DFT results

At the r²SCAN+rVV10 level, the band of the bend of NH bonded to two Si (the higher in wavenumber of 2 such; 2 modes per cell) at the reacting site before the step N-H* + MoF6 → N-MoF5* + HF on β-Si3N4(0001) (NH2: 6.0 nm⁻², NH: 6.0 nm⁻²) (supercell cross-section 1.5 nm²) (remark: not checked against measurements) shows an infrared intensity (per cell, field normal to the surface) of 25 km/mol. According to r²SCAN+rVV10, the band of the bend of OH bonded to Si (mixed with the Si-O stretch of OH bonded to Si; motion of the slab's own bonds; the lower in wavenumber of 2 such; one mode per cell) at the reacting site before the step O-SiHCl2* + H2O → O-SiHCl(OH)* + HCl (earlier: SiHCl3 binds at O-H and loses Cl as HCl) on amorphous SiO2 surface carrying 4.1 × 10¹⁴ OH/cm² (supercell cross-section 1.5 nm²) (remark: not checked against measurements; one small patch, and a learned potential made the glass) has an infrared intensity (per cell, field normal to the surface) of 0.5 km/mol. At the r²SCAN+rVV10 level, the band of the antisymmetric deformation of SiH3 bonded to Ge (2 modes per cell) at the reacting site after the step SiH4(g) → SiH3* + H* (at neighbouring atoms of two dimers in one row (bare Ge and bare Ge)) on pristine Si(001)(2×1) (supercell cross-section 2.4 nm²) (remark: not checked against measurements; this method's intensities are noisy on Si and Ge, and weak ones by twofold or more; the product may have lower forms) shows an infrared intensity (per cell, field normal to the surface) of 1.0 km/mol. At the r²SCAN+rVV10 level, the band of the O-H stretch of OH bonded to two Al (the lower in wavenumber of 2 such; 2 modes per cell) at the reacting site before the step O-H* + Hf(OMe)4 → O-Hf(OMe)3* + MeOH on hydroxylated (0001) surface of α-Al2O3 at a bridging OH coverage of 15.3 nm⁻² (supercell cross-section 1.4 nm²) (remark: not checked against measurements) shows an infrared intensity (per cell, field normal to the surface) of 16 km/mol.